First-principles data

- Si, Os at an interstitial site, charge +1, spin 1/2, about D2d symmetry, nucleus: Si with 4 Si at 2.36 to 2.40 Å and 1 Os at 2.71 Å, 2.71 Å from the atom with the most spin, mean of 4 alike: HSE06 (remark: sensitive to the k-mesh; the isotropic part lacks core polarization) ²⁹Si isotropic hyperfine coupling constant 4.15 MHz, ²⁹Si anisotropic HFCC A_aniso (A∥ = A_iso + 2A_aniso) 0.39 MHz